When a vacancy on the gallium sublattice neighboring iron replacing gallium in wurtzite gallium(III) nitride [P6₃mc, No. 186] (charge -2, spin 3, about C1 symmetry, nucleus: Ga with 4 N at 1.93 to 1.95 Å, 3.21 Å from the atom with the most spin) is calculated with DD-PBE0 on HSE06 geometries (remark: the isotropic part lacks core polarization), the isotropic hf interaction constant a of ⁶⁹Ga is 6.37 MHz and the b(⁶⁹Ga) (axial hf term, A∥ = a + 2b) is 0.67 MHz. When N on O's site next to Zn on Ga's site in InGaZnO4 [P2/m] (Ga and Zn ordered in rows, charge +1, spin 1/2, on the O site with 2 Ga and 2 Zn at a mean 1.99 Å, about Cs symmetry, nucleus: Ga with 3 O at 1.84 Å and 1 N at 1.88 Å, 1.88 Å from the atom with the most spin) is calculated with r2SCAN on HSE06 geometries (remark: this charge is never the stable one; the isotropic part lacks core polarization; in a test radical the isotropic part was over 25% off the all-electron value), the isotropic hf interaction constant a of ⁶⁹Ga is -81.3 MHz and the b(⁶⁹Ga) (axial hf term, A∥ = a + 2b) is 2.32 MHz. We ran DD-PBE0 on HSE06 geometries on copper replacing gallium in monoclinic gallia (charge 0, spin 1, on the Ga site with 6 O at a mean 2.00 Å, about Cs symmetry, nucleus: Ga with 4 O at 1.83 to 1.87 Å, 3.28 Å from the atom with the most spin) (remark: the isotropic part lacks core polarization) and found that its isotropic hf interaction constant a of ⁶⁹Ga is -7.18 MHz and its b(⁶⁹Ga) (axial hf term, A∥ = a + 2b) is 0.45 MHz.